MgSn2Bi2 (Cmc21) by HSE => density of states within about 0.2 eV of the Fermi level 0.284 states/eV per atom
SrRhGe3 (I4mm), at 7.5 GPa by r2SCAN+SOC => density of states within about 0.2 eV of the Fermi level 0.318 states/eV per atom
MgCdPt2In2 (P-4m2), +2% biaxial strain in the (001) plane by rMS-RPBEl => density of states within about 0.2 eV of the Fermi level 0.422 states/eV per atom
IrPt3Rh4 (R-3m) by HSE03 => density of states within about 0.2 eV of the Fermi level 1.255 states/eV per atom
Ti4PdAg (Cmmm) by OFR2 => density of states within about 0.2 eV of the Fermi level 0.559 states/eV per atom
HfNb2TaC4 (P2/m) by r²SCAN => density of states within about 0.2 eV of the Fermi level 0.326 states/eV per atom
Hf3W2 (R-3m), on the lattice of Ta3W2 by HSE => density of states within about 0.2 eV of the Fermi level 0.571 states/eV per atom
TaVNi6 (Cmmm), +1% uniaxial strain along [100] by LDA (VWN) => density of states within about 0.2 eV of the Fermi level 0.557 states/eV per atom
RuPd3 (Pm-3m) by HSE => density of states within about 0.2 eV of the Fermi level 0.829 states/eV per atom, mean Fermi velocity 5.252 10⁵ m/s, shear modulus (Hill average) 97.23 GPa, Young's modulus (Hill average) 253.6 GPa, elastic constant C11 304.6 GPa, elastic constant C12 171.2 GPa
La2YGa (P4/mmm), on the lattice of La2YSn by HSE (remark: doubtful) => density of states within about 0.2 eV of the Fermi level 0.779 states/eV per atom
anti-ThCr2Si2-type La2BiO2, +0.8% biaxial strain in the (001) plane by r²SCAN => density of states within about 0.2 eV of the Fermi level 0.157 states/eV per atom, energy relative to the unstrained cell 1.337 meV/atom, mean in-plane stress, positive in tension 1.091 GPa
NiAg4Cu2 (I4/mmm) by HSE => density of states within about 0.2 eV of the Fermi level 0.259 states/eV per atom
Ta2VCo2Cu (C2/m) by TASK => density of states within about 0.2 eV of the Fermi level 1.005 states/eV per atom
Ti6Cd2Cu (Fmmm), +0.75% uniaxial strain along [010] by r2SCAN-L => density of states within about 0.2 eV of the Fermi level 0.825 states/eV per atom
RhRuAl2 (Fm-3m), on the lattice of RhCoAl2 by GGA-PBEsol => density of states within about 0.2 eV of the Fermi level 0.267 states/eV per atom, mean Fermi velocity 8.462 10⁵ m/s
BaAu2B2 (I4/mmm) by vdW-DF-cx => density of states within about 0.2 eV of the Fermi level 0.366 states/eV per atom
Ta3Mo5 (P4mm) by r²SCAN => density of states within about 0.2 eV of the Fermi level 0.510 states/eV per atom
Eu2GaAl (R3m) by optB86b-vdW+U => density of states within about 0.2 eV of the Fermi level 0.658 states/eV per atom, mean Fermi velocity 2.769 10⁵ m/s, spin polarisation near the Fermi level 6.93 %, largest spin moment on one atom 6.851 μB
Hf2NS (P63/mmc) by PBEsol+SOC => density of states within about 0.2 eV of the Fermi level 0.404 states/eV per atom
Pb2CuO2F2 (I4/mmm), on the lattice of Ba2CuO2F2 by HSE => density of states within about 0.2 eV of the Fermi level 0.101 states/eV per atom
Sn3S5Te (P3m1), on the lattice of Zr3S5Te by r2SCAN+rVV10 => density of states within about 0.2 eV of the Fermi level 0.149 states/eV per atom
Mo2Ru3 (I4/mmm), on the lattice of V2Ru3 by r²SCAN => density of states within about 0.2 eV of the Fermi level 1.075 states/eV per atom, Drude plasma energy (mean over directions) 4.579 eV, Drude plasma energy (in the basal plane) 5.096 eV, Drude plasma energy (along c) 3.312 eV, resistivity times mean free path, ρλ (mean over directions) 8.404 10⁻¹⁶ Ω m², resistivity times mean free path, ρλ (in the basal plane) 6.865 10⁻¹⁶ Ω m²
Ti2PtN (R-3m), on the lattice of Ti2RhN by rev-vdW-DF2 => density of states within about 0.2 eV of the Fermi level 0.568 states/eV per atom, mean Fermi velocity 3.444 10⁵ m/s
NbTi3C4 (Cmmm) by HSE => density of states within about 0.2 eV of the Fermi level 0.169 states/eV per atom
Nb3Rh (Pm-3n) by r2SCAN+SOC => density of states within about 0.2 eV of the Fermi level 0.658 states/eV per atom
Sr2BeAs2 (Cmc21) by r²SCAN => density of states within about 0.2 eV of the Fermi level 0.041 states/eV per atom
MgZnAl (F-43m) by r2SCAN+rVV10 => density of states within about 0.2 eV of the Fermi level 0.330 states/eV per atom, mean Fermi velocity 10.46 10⁵ m/s
VPd2Al (Fm-3m) by BLYP (remark: not the ground state) => density of states within about 0.2 eV of the Fermi level 1.156 states/eV per atom, mean Fermi velocity 2.400 10⁵ m/s, spin polarisation near the Fermi level 53.89 %, largest spin moment on one atom 1.845 μB
LiO8 (Cm), +4.5% shear strain between [010] and [100] by AM05 (remark: doubtful: the cells may differ in a second way, such as a distortion that only some of them made, so their differences needn't come from the stated change) => density of states within about 0.2 eV of the Fermi level 0.300 states/eV per atom
V2Cr3 (I4/mmm), +0.5% biaxial strain in the (110) plane by HSE => density of states within about 0.2 eV of the Fermi level 0.529 states/eV per atom, energy relative to the unstrained cell 0.490 meV/atom, mean in-plane stress, positive in tension 1.453 GPa
HfPt2Se4Te2 (P-3m1), on the lattice of TiPt2Se4Te2 by optB88-vdW (remark: doubtful) => density of states within about 0.2 eV of the Fermi level 0.301 states/eV per atom
Au3GeBi2 (I4/mmm) by GGA-PBEsol => density of states within about 0.2 eV of the Fermi level 0.429 states/eV per atom